Computed values

r²SCAN+rVV10 gives Rb3LiTl4Br8 (C2/m) a centre of gravity of the occupied Br 4p states with respect to the top of the valence band of -1.46 eV.
r²SCAN+rVV10 predicts that BiSrRbBr₆ (No. 163) has a centre of gravity of the occupied Br 4p states with respect to the top of the valence band of -1.09 eV.
r²SCAN+rVV10 gives CuGdSrTe₃ (No. 63) a centre of gravity of the occupied Te 5s states with respect to the top of the valence band of -10.99 eV, a 5p-projected electron count per Te site in the occupied bands of 4.9 and a centre of gravity of the occupied Te 5p states with respect to the top of the valence band of -2.57 eV.
r²SCAN+rVV10 gives CeI₃Br (No. 63) a centre of gravity of the occupied Br 4p states with respect to the top of the valence band of -1.65 eV.
r²SCAN+rVV10 gives double perovskite CuBiCs₂Cl₆ (No. 225) a centre of gravity of the occupied Cu 3d states with respect to the top of the valence band of -1.05 eV, a 3p-projected electron count per Cl site in the occupied bands of 5.6 and a centre of gravity of the occupied Cl 3p states with respect to the top of the valence band of -3.79 eV.
r²SCAN+rVV10 gives Ca₃Sb₂Te₂S₄ (No. 166) a centre of gravity of the occupied Te 5p states with respect to the top of the valence band of -2.59 eV, a 3p-projected electron count per S site in the occupied bands of 5.2 and a centre of gravity of the occupied S 3p states with respect to the top of the valence band of -2.71 eV.
r²SCAN+rVV10 gives Bi₂TlRb₃Se₆ (No. 12) a centre of gravity of the occupied Bi 6s states with respect to the top of the valence band of -9.66 eV, a 6p-projected electron count per Bi site in the occupied bands of 2.2, a 4p-projected electron count per Se site in the occupied bands of 4.8 and a centre of gravity of the occupied Se 4p states with respect to the top of the valence band of -1.47 eV.
r²SCAN+rVV10 gives K3Mn2USe6 (C2/m) a centre of gravity of the occupied U 5f states with respect to the top of the valence band of -1.32 eV, a 4p-projected electron count per Se site in the occupied bands of 4.8 and a centre of gravity of the occupied Se 4p states with respect to the top of the valence band of -2.54 eV.
r²SCAN+U+rVV10 predicts that CrCaTlCl₆ (No. 163) has a centre of gravity of the occupied Cl 3p states with respect to the top of the valence band of -2.19 eV.
r2SCAN gives Pu₂H₄Se (No. 166) a centre of gravity of the occupied Se 4p states with respect to the top of the valence band of -2.94 eV.
r²SCAN+rVV10 predicts that TlRbFr₂Br₆ (No. 225) has a centre of gravity of the occupied Br 4p states with respect to the top of the valence band of -0.80 eV.
r²SCAN+rVV10 gives SnAg₂GeBr₆ (No. 146) a centre of gravity of the occupied Ge 4s states with respect to the top of the valence band of -6.54 eV, a 4p-projected electron count per Ge site in the occupied bands of 1.7, a 4p-projected electron count per Br site in the occupied bands of 5.4 and a centre of gravity of the occupied Br 4p states with respect to the top of the valence band of -2.70 eV.
r²SCAN+rVV10 predicts that Sn₃TeSeS (No. 11) has a centre of gravity of the occupied Te 5p states with respect to the top of the valence band of -2.38 eV, a 4p-projected electron count per Se site in the occupied bands of 4.5, a centre of gravity of the occupied Se 4p states with respect to the top of the valence band of -3.07 eV, a 3p-projected electron count per S site in the occupied bands of 4.6 and a centre of gravity of the occupied S 3p states with respect to the top of the valence band of -3.70 eV.
r²SCAN+rVV10 gives Y₄Te₃Se₂S₂ (No. 12) a centre of gravity of the occupied Se 4p states with respect to the top of the valence band of -1.95 eV, a 3p-projected electron count per S site in the occupied bands of 4.8 and a centre of gravity of the occupied S 3p states with respect to the top of the valence band of -2.31 eV.
r²SCAN+rVV10 predicts that LuAgRb₂Cl₆ (No. 225) has a centre of gravity of the occupied Lu 4f states with respect to the top of the valence band of -3.54 eV, a 3p-projected electron count per Cl site in the occupied bands of 5.6 and a centre of gravity of the occupied Cl 3p states with respect to the top of the valence band of -2.44 eV.
r²SCAN+rVV10 predicts that USr₂KSe₅ (No. 71) has a centre of gravity of the occupied Se 4p states with respect to the top of the valence band of -2.01 eV.